Calculated properties

Task: estimate the r2SCAN+rVV10 result for a neutral Zn atom on Ga's site in H-terminated GaN(0001)-(2×2) with N adatoms (1.05 nm² slab cell) (remark: includes a rearrangement of the surface; the polar slab has an unscreened field).
Answer: mean length of the Zn atom's bonds to the host (in the top atomic layer (a site that bears an adatom)) 1.96 Å